monoclinic zirconium(IV) oxide, C-Ca pair (C_O–Ca_Zr), q = -2, 3-fold coordinated O site, host O–Zr bond lengths 2.05–2.16 Å / r2SCAN meta-GGA / Bader charge of one Zr atom 2.3 Å from the defect center (lower value of the 2 types at that distance): 2.44 e / Bader charge on a single Zr atom at 2.3 Å from the defect centre, the higher of 2 distinct values there: 2.51 e / net atomic charge from Bader analysis for one O atom 2.3 Å from the center of the defect: -1.37 e / net atomic charge from Bader analysis for one O atom 2.4 Å from the center of the defect: -1.30 e / net atomic charge from Bader analysis for one O atom 2.6 Å from the center of the defect: -1.34 e / net atomic charge from Bader analysis for one O atom 2.8 Å from the center of the defect: -1.31 e
rock salt Al0.75Sc0.25N with P on 4.17% of the anion sites, stress-free, one quasi-random Al36Sc12P2N46 cell / DFT-LDA (remark: not checked against measurements) / unit-cell dimension a: 4.185 Å
gold (Fm-3m), freestanding 1.19-nm-thick (111)-oriented thin film, 5 atomic layers thick, top surface covered by an ordered chlorine overlayer at 6.8 atoms nm⁻², T = 300 K, current ∥ [10-1] / PBEsol + non-self-consistent spin-orbit coupling on rescaled r2SCAN geometries (remark: not checked against measurements; the adsorbed atoms are so close that they probably repel and overlap) / ballistic conductance per unit width at E − EF = -0.2 eV: 9.80 G₀/nm / ballistic conductance per unit width at E − EF = -0.1 eV: 10.3 G₀/nm / ballistic conductance per unit width at E − EF = +0.1 eV: 10.1 G₀/nm / ballistic conductance per unit width at E − EF = +0.2 eV: 10.1 G₀/nm
amorphous HfO2 between TaN(001) electrodes with 4.8 more O per nm², added O atom (bonded to 4 Ta at 1.99 to 2.07 Å; 3.2 Å into the electrode from the electrode's outer plane) at interstitial O (3.2 Å into the electrode from the electrode's outer plane) in a stack / r2SCAN ΔSCF (remark: atoms' shifts narrowly missed their lab check; one small model of the interface; the stack has a lower, rebuilt form; includes a wider rearrangement of the stack; the shift's zero is unsure by a few tenths of an eV; includes this model's interface dipole) / O 1s CLS vs. the mean BE 3–5.5 Å from the metal in defect-free a-HfO2: 0.42 eV
a (101) superlattice of rutile TiO2 and ZrO2, 3 and 1 cation planes in turn, stress-free, space group P21/c, the ideal rutile cell's axes / PBEsol on r2SCAN+rVV10 geometries (remark: not checked against measurements; the rutile cell can't hold a distortion that may lower it) / site-averaged aa component of the O Born effective charge tensor: -2.95 e / mean O BEC along b: -3.05 e / mean Born effective charge Z*cc of O: -3.58 e
α-cristobalite SiO2(101) surface with 4.9 single silanol groups/nm², reaction O-SiH2I* + N2O → O-SiHI(OH)* + N2 (oxidant's insertion; following O-H* + SiH2I2 → O-SiH2I* + HI; the grafted Si is bonded to one O of the surface), computational cell spanning 1.63 nm^2 / r2SCAN+rVV10 / Hirshfeld charge on the reacting H atom in the transition state: -0.02 e / Hirshfeld charge on the reacting N atom in the transition state: 0.17 e / Hirshfeld charge on the reacting O atom in the transition state: -0.10 e / post-reaction HOMO level of the slab relative to E_vac (any gaseous by-product removed): -7.45 eV / lowest unoccupied orbital energy of the slab on the vacuum scale after the step, once any gaseous product has left: -1.56 eV
4H-SiC (P63mc), Mg on Si's site, 4H polytype, charge -1, nearly C3v symmetry, local vibrational mode: the highest of 4, mostly of atoms other than the defect's Mg, in a phonon gap / r2SCAN meta-GGA / kinetic energy fraction of the mode localized on a C neighbor at 2.08 Å from the defect Mg: 0.56 / mode kinetic energy fraction on the defect Mg: 0.06 / kinetic energy fraction of the mode localized on a C neighbor at 2.07 Å from the defect Mg: 0.03
the reaction Si2H6* → 2 SiH3* on Ni-terminated δ-Ni2Si(100) (axes b < a < c) precovered with 2.9 PF3 per nm², 1.05 nm² cell / harmonic transition-state theory on rev-vdW-DF2 (remark: this method missed its lab check on clean surfaces' barriers; the barrier may be too high, as the path starts above the reactants' lowest state; the saddle has no imaginary mode on a rigid slab; the layer rearranges into a higher form than its reference, and a lower one may exist; the barrier may be too low, as DFT didn't follow the whole path; an earlier saddle may be higher) / log10 of the reactive sticking probability at 300 °C, assuming no blocking by the layer: 0.0